First-principles data

Calculations on pseudomorphic V on bare cubic TaN(100) with r2SCAN+rVV10 (remark: this method missed its lab check on wetting; depends on the slab's thickness, as the crystal is unstable; includes a change of the substrate itself; a soft, vacancy-free slab, unlike the real crystal) yield a ΔE per atom for adding monolayer 1 from unstrained bulk metal (< 0 for wetting) of 0.16 eV and a formation energy of the first monolayer per unit area, from the bulk metal and the bare substrate of 0.26 J m-2.